[EAM (force field)] TiW (No. 65), (001)-plane biaxial strain: -2%: lowest optical phonon at the zone centre (negative if imaginary) = 101.8 cm⁻¹
[DFT (PBEsol)] AgPd2Ru (No. 225): lowest optical phonon at the zone centre (negative if imaginary) = 138.4 cm⁻¹
[DFT (PBEsol)] FH2La (No. 191), +2% axial strain along [11-20] at fixed cross-section: lowest optical phonon at the zone centre (negative if imaginary) = 53.68 cm⁻¹, mean electronic relative permittivity = 3.987
[MACE-MPA-0+D3(BJ) (machine-learned potential)] BaO6Pt2Sr (No. 187): lowest optical phonon at the zone centre (negative if imaginary) = -65.96 cm⁻¹
[PW91] rutile O2Sn (No. 136), (001)-plane biaxial strain: -1.5%: lowest optical phonon at the zone centre (negative if imaginary) = 68.66 cm⁻¹
[MACE-MPA-0 (machine-learned potential)] Ir3O8Rh (No. 65): lowest optical phonon at the zone centre (negative if imaginary) = 122.6 cm⁻¹
[PET-OMat-S (machine-learned potential)] C2SiTa (No. 156): lowest optical phonon at the zone centre (negative if imaginary) = 35.12 cm⁻¹
[MACE-MPA-0+D3(BJ) (machine-learned potential)] BaO6SrTi2 (No. 225): lowest optical phonon at the zone centre (negative if imaginary) = -139.3 cm⁻¹